Computed values

With r2SCAN+rVV10, we obtain for KMnThS3 (space group Cmcm) a mean atomic volume of 25 Å³ per atom.